The (110) surface plane of AuIn (No. 123) (10.7 Å film) was studied in PBE+rVV10L (remark: doubtful: it includes the strain energy of another functional's geometry), where its γ_surf equals 0.58 J/m^2.

Within r2SCAN, the (100) surface plane of LiTiO2 (No. 141) (4.1 Å film) is found to have a γ_surf of 1.07 J/m^2.

Within AM05, the (001) surface plane of GaAlS3 (No. 12) (6.8 Å film) (remark: doubtful: it includes the strain energy of another functional's geometry) is found to have a γ_surf of 0.66 J/m^2.

The (11-20) surface plane of CaIn2 (No. 194) (4.9 Å film) was studied in MACE-MPA-0 (machine-learned potential), where its γ_surf equals 0.66 J/m^2.

The (11-20) surface plane of InGaAlAs3 (No. 156) (4.1 Å film) was studied in PET-OMat-S (machine-learned potential), where its γ_surf equals 0.43 J/m^2.

The (11-20) surface plane of Ga2InAsSb2 (No. 156) (4.3 Å film) was studied in PBEsol, where its γ_surf equals 0.39 J/m^2.

Within revPBE, the (11-20) surface plane of RuIr (No. 166) (4.1 Å film) (remark: doubtful: it includes the strain energy of another functional's geometry) is found to have a γ_surf of 2.65 J/m^2.

The (010) surface plane of Ga2AlAs3 (No. 44) (18.1 Å film) was studied in SevenNet-0 (machine-learned potential), where its γ_surf equals 0.54 J/m^2.

Within rev-vdW-DF2, the (001) surface plane of FePtSi2 (No. 4) (14.1 Å film) (remark: doubtful: it includes the strain energy of another functional's geometry) is found to have a γ_surf of 1.84 J/m^2.

Experimentally, Cu (Fm-3m) has a mean surface energy of 1.65 J/m² (solid-vapor). The (0001) surface plane of hcp copper (4.1 Å film) was studied in EAM (force field), where its γ_surf equals 1.17 J/m^2.

In experiments on TiO2 (rutile, P42/mnm), the mean surface energy is 2.2 J/m² (anhydrous surface). The (010) surface plane of baddeleyite-type titania (9.7 Å film) was studied in PBE (remark: doubtful: it includes the strain energy of another functional's geometry), where its γ_surf equals 1.98 J/m^2.

The (110) surface plane of CoNi2Al3 (No. 123) (6.0 Å film) was studied in MEAM (force field), where its γ_surf equals 1.50 J/m^2.

Within PBEsol, the (001) surface of α-MgH2 (P42/mnm) (9.0 Å film) is found to have a γ_surf of 0.77 J/m^2.

The (010) surface plane of Mg2CdO3 (No. 71) (4.5 Å film) was studied in MACE-MPA-0 (machine-learned potential), where its γ_surf equals 0.57 J/m^2.

The (001) surface of rock-salt ScN (Fm-3m) (13.4 Å film) was studied in LDA (remark: doubtful: it includes the strain energy of another functional's geometry), where its γ_surf equals 1.51 J/m^2.

The (0001) surface plane of Co2AlSi2 (No. 164) (9.3 Å film) was studied in MACE-MPA-0 (machine-learned potential), where its γ_surf equals 1.63 J/m^2.